DFT results

Calculations on PtB2 (platinum boride) (Pmmn, no. 59) with DFT (PBEsol) yield a frequency of the lowest Γ-point optical mode (negative values denote imaginary frequencies) of 78.52 cm⁻¹.

With r2SCAN+SOC, we obtain for the La-Ni-Ga compound LaNi2Ga (R-3m, no. 166) a calculated VBM–CBM gap of 0.00 eV.